{"formula": "VMo2B2", "sg": "P4/mbm", "xc": "PET-OMAD-S (machine-learned potential)", "volume [Å³ per atom]": 10.6}
{"formula": "Mo2W2SeS7", "sg": "P1", "xc": "r²SCAN+D3(BJ)", "volume [Å³ per atom]": 18.3}